Computed values

## Rh6ScAs4 (space group P-6m2), substitutional silicon on the arsenic site (9-fold site), 1 of 12 replaced
GGA-PBEsol results
substitution energy: -1.3 eV

## RhIr6Mo (space group P-6m2), neutral iridium vacancy (site 2 of 2), 24-atom simulation cell
r2SCAN+D3(BJ)-ATM results
density of states within about 0.4 eV of the Fermi level: 0.927 states/eV per atom

## (100)-oriented Ni8PtV2 surface (space group C2/m), slab thickness = 12.4 Å
SevenNet-l3i5 (machine-learned potential) results
surface energy: 2.7 J/m²

## MnMgO2 (space group C2/m), neutral lithium in an interstitial position, 32-atom simulation cell
r2SCAN+rVV10 results
remark: doubtful: the moment doesn't fit the electron count, so bands are partly filled on this k-mesh
net spin moment of the cell: 0.805 μB
largest spin moment on one atom: 4.340 μB

## VTi2HfO8 (space group Immm)
r²SCAN results
lattice constant a: 5.999 Å
lattice constant b: 6.550 Å
lattice constant c: 6.595 Å
density: 5.808 g/cm³
mean distance to the nearest neighbour: 1.942 Å
shortest distance between two atoms: 1.902 Å

## Al2Se5 (space group C2/m), sheet, 2 ML
DFT-LDA results
hole mass (harmonic mean over directions): 0.774 m_e

## YBaF5 (space group P4/mmm), neutral yttrium vacancy, 28-atom cell, μ_i = μ_i(pure element)
WC results
remark: doubtful: it includes the strain energy of another functional's geometry
formation energy: 19.0 eV

## CsCdAs (space group P4/nmm)
HSE results
calculated smallest direct gap: 0.887 eV
hole mass (harmonic mean over directions): 0.445 m_e

## MoWSi2C4 (space group P3m1)
MACE-MPA-0 (machine-learned potential) results
lowest optical phonon at the zone centre (negative if imaginary): -64.94 cm⁻¹

## (110)-oriented Au2PtMg3 surface (space group P4/mmm), slab thickness = 4.5 Å
r2SCAN+SOC results
work function: 3.9 eV

## NiCo4Fe5 (space group P4/m)
r2SCAN+rVV10 results
density of states within about 0.2 eV of the Fermi level: 0.678 states/eV per atom
spin polarisation near the Fermi level: -64.48 %
largest spin moment on one atom: 3.125 μB

## cubic double perovskite strontium aluminum tantalate, substitutional copper on the tantalum site, 1 of 4 replaced
HSE results
lattice constant a: 7.731 Å
mean distance from the doped site to its 6 nearest neighbours: 1.879 Å
change in volume per atom: -1.848 %

## CdHg4SSe4 (space group Imm2), neutral Se vacancy (site 2 of 4), 30-atom cell
r²SCAN results
mean outward shift of the defect site's first shell of neighbours: -0.283 Å
largest shift of a host atom: 1.055 Å

## (10-10)-oriented ZnNi2PdSc4 surface (space group R-3m), slab thickness = 6.5 Å
GGA-PBEsol results
density of states within about 0.2 eV of the Fermi level: 0.825 states/eV per atom

## HgPdCs2Cl6 (space group I4/mmm)
r²SCAN results
formation energy: -1.4 eV per atom

## Ge3Si2C (space group I-4m2), neutral Si vacancy, 54-atom cell
HSE results
density of states within about 0.4 eV of the Fermi level: 0.067 states/eV per atom